Simulation summary

When SiMe3Cl adsorbed on fluorinated bixbyite In2O3(111), with 10.1 F per nm² (coverage 0.56 per nm², reacted: split into SiC3H9 (on F) and Cl (on In), 1 Si-Cl bond opened) is calculated with rev-vdW-DF2//r²SCAN+rVV10 (remark: not checked against measurements; one of several forms of this termination; other products may be lower), the reactive adsorption energy E_ads vs. gas-phase adsorbate (more negative = stronger binding) is -1.61 eV.
When RuO4 adsorption on Si0.5Ge0.5(100), each dimer OH-terminated at Si and H-terminated at Ge, in an alternating (zigzag) arrangement along the row (coverage 0.82 per nm², reacted: split into RuO2 (on Ge and Si), O (on Si) and O (on Ge and Si), 2 Ru-O bonds opened) is calculated with r²SCAN+rVV10 (remark: not checked against measurements; one random arrangement of the alloy; other products may be lower), the reactive adsorption energy E_ads vs. gas-phase adsorbate (more negative = stronger binding) is -6.95 eV.
When F2 on clean β-Si3N4(0001) (coverage 0.67 per nm², reacted: split into 2 × F (on Si), 1 F-F bond opened) is calculated with r²SCAN+rVV10 (remark: not checked against measurements; the surface is metastable, as it has a lower form), the reactive adsorption energy E_ads vs. gas-phase adsorbate (more negative = stronger binding) is -8.99 eV.
When SiH2Cl2 adsorbed on GaN(0001), with three F for every four top Ga atoms (coverage 0.95 per nm², reacted: split into SiH2Cl (on F and Ga) and Cl (on Ga), 1 Si-Cl bond opened) is calculated with rev-vdW-DF2//r²SCAN+rVV10 (remark: not checked against measurements; the slab has an unscreened polarization field; other products may be lower), the reactive adsorption energy E_ads vs. gas-phase adsorbate (more negative = stronger binding) is -1.55 eV.
When F2 on a chlorinated rutile TiO2(110) slab with 2.6 terminal and 2.6 bridging Cl per square nanometre (coverage 0.87 per nm², reacted: split into 2 × F (on Ti), 1 F-F bond opened) is calculated with rev-vdW-DF2//r²SCAN+rVV10 (remark: not checked against measurements; depends on the slab's thickness; other products may be lower), the reactive adsorption energy E_ads vs. gas-phase adsorbate (more negative = stronger binding) is -5.14 eV.